Simulation summary

We ran r2SCAN meta-GGA on the (110) surface of CaNi2Al8 (No. 55) (top layer 3 Al, then Al) and found that its work function is 4.25 eV.

When the (0001) surface of YRh3B2 (No. 191) (top layer a half layer of YB2, then 3 Rh) is calculated with r2SCAN meta-GGA, the work function is 3.14 eV.

We ran r2SCAN meta-GGA on the (100) surface of La5AgZn4 (No. 123) (top layer 3 Zn (out of AgZn4), then 5 La) and found that its work function is 3.77 eV.

We ran r2SCAN meta-GGA on the (201) surface of Ti4N3 (No. 65) (top layer Ti4N3, then Ti4N3) and found that its work function is 3.00 eV.

When the (10-11) surface of 57R-carborundum (top layer SiC, then SiC, SiC and Si2C2) is calculated with r2SCAN meta-GGA, the work function is 4.76 eV. As measured, SiC (phase not stated) has a work function of 3.5 eV (effective Richardson value, thermionic emission).

When the (110) surface of V6PtGa (No. 200) (top layer 2 V, then PtGa) is calculated with r2SCAN meta-GGA, the work function is 3.64 eV.

When the (001) surface of Sr3Pt2O6 (C2/c) (ending in Sr over O) is calculated with r2SCAN meta-GGA, the work function is 3.51 eV.

When the (110) surface of C15 NaAu2 (top layer Au, then NaAu) is calculated with r2SCAN meta-GGA, the work function is 4.56 eV.

When the (011) surface of AgPSe (No. 62) (top layer AgP, then Se) is calculated with r2SCAN meta-GGA, the work function is 5.35 eV.

We ran r2SCAN meta-GGA on the (011) surface of La3Cu2Sn2 (No. 71) (top layer a half layer of La, then Cu) and found that its work function is 2.81 eV.

We ran r2SCAN meta-GGA on the (001) surface of Sc2PdCu (No. 123) (top layer Sc, then Cu) and found that its work function is 3.55 eV.

When the (001) surface of MgHf5N6 (No. 12) (top layer a half layer of MgHf2, then 3 N) is calculated with r2SCAN meta-GGA, the work function is 3.51 eV.